Q: What does transition-state theory on HSE06-D3(BJ)//r2SCAN+rVV10 give for the etch step (*Si)GeI3 + H2O(g) → *SiH + GeI3(OH)(g) (H2O breaking the last Ge-Si back bond) on H-terminated Si(111) (one H per surface Si atom) (1.15 nm² supercell) (remark: r2SCAN+rVV10 missed its lab check on barriers; a lower path may exist; a structure isn't fully relaxed; its electronic state is in doubt)?
A: The common logarithm of the rate in s⁻¹ per empty site for crossing the barrier from the gas at 1 Torr and 25 °C is -35.3, the common logarithm of the rate in s⁻¹ per empty site for crossing the barrier from the gas at 1 Torr and 250 °C is -19.0, the common logarithm of the rate in s⁻¹ per empty site for crossing the barrier from the gas at 1 Torr and 600 °C is -10.2, the log10 of the rate constant in s⁻¹ for passage from the adsorbed state through the TS at 25 °C is -30.2 and the log10 of the rate constant in s⁻¹ for passage from the adsorbed state through the TS at 250 °C is -12.6.

Q: What does transition-state theory on rev-vdW-DF2//r2SCAN+rVV10 give for the etch step (*N)SnF3 + HCl(g) → *NH + SnClF3(g) (HCl breaking the last Sn-N back bond; once the site has reacted with 2 HF; Sn in place of the reacting Si atom; the site also has a dative bond to *NH; the site also has a dative bond to *NH2) on β-Si3N4(0001) with 6.0 NH2 and 6.0 NH per nm² (1.50 nm² cell) (remark: r2SCAN+rVV10 missed its lab check on barriers; a higher saddle may lie on the way; the products lie above the transition state; the saddle covers only a later part of the step)?
A: The common logarithm of the rate in s⁻¹ per empty site for crossing the barrier from the gas at 1 Torr and 250 °C is -1.1 and the common logarithm of the rate in s⁻¹ per empty site for crossing the barrier from the gas at 1 Torr and 600 °C is 0.1.